DFT results

| formula | space group | case | functional | remark | thin-film resistivity at 295 K and 5 nm thickness [micro-ohm cm] | thin-film resistivity at 295 K and 10 nm thickness [micro-ohm cm] | thin-film resistivity at 295 K and 20 nm thickness [micro-ohm cm] |
|---|---|---|---|---|---|---|---|
| NiSi2 | Fm-3m | (110) top surface, current in that plane and perpendicular to [1-10], single crystal with fully diffuse surfaces | r2SCAN + a Boltzmann size-effect model | not checked against measurements; its bulk resistivity comes from a calculation that missed its lab check | 19.9 | 16.2 | 14.0 |